Calculated properties

r²SCAN run on SrCaPd8Sn4 in I422, on the lattice of SrCaNi8Sn4 finished: calculated bandgap = 0.00 eV
LDA run on monoclinic Co5Rh in No. 12 finished: V/N = 10.6 Å³ per atom
optB86b-vdW+SOC run on trigonal Al10WNb in No. 149 finished: DOS near E_F (about ±0.4 eV) = 0.394 states/eV per atom
HSEsol run on triclinic ordered Ni5Se0.5S3.5 in No. 1 finished: calculated bandgap = 0.00 eV